compound	system	method	remark	in-plane surface stress τ in the direction of the 2.90 Å cell vector (positive in tension) [N/m]	surface stress in the in-plane direction orthogonal to the 2.90 Å edge of the surface cell (positive values tensile) [N/m]	absolute off-diagonal component of the surface stress tensor, with one axis along the 2.90 Å cell edge [N/m]
theta-Al2O3 (001) slab model (space group C2/m, 3 cation layers, no substrate)	indexing cell: 11.8 × 2.9 × 5.6 Å, adsorbates: none	r2SCAN+rVV10	not checked against measurements	-0.10	2.60	1.31